{"formula": "reconstructed OH-terminated amorphous InGaZnO₄ surface with 3.4 HF/nm² added", "case": "recoil ejection of Zn from the surface, kick along the outward normal to the Zn atom, which has 3 Zn-O and 1 Zn-F bonds to the surface and lies 1.29 Å below the highest atom, 1.16 nm² cell at 0 K, one trajectory after a recoil of 10.38 eV, the departing fragment being the kicked atoms with any ligands that hung on them, less any that have broken away", "xc": "r2SCAN molecular dynamics", "remark": "may be off, as the trajectory didn't conserve energy well; a learned potential made the glass", "kinetic energy of the departing fragment along the normal (at 10.3 fs) [eV]": 9.75, "kinetic energy of the departing fragment along the normal (at 19.3 fs) [eV]": 8.72, "kinetic energy of the departing fragment along the normal (at 29.8 fs) [eV]": 6.94, "kinetic energy of the departing fragment along the normal (at 41.8 fs) [eV]": 4.54, "kinetic energy of the departing fragment along the normal (at 58.3 fs) [eV]": 1.82, "kinetic energy of the departing fragment along the normal (at 104.82 fs) [eV]": 0.08}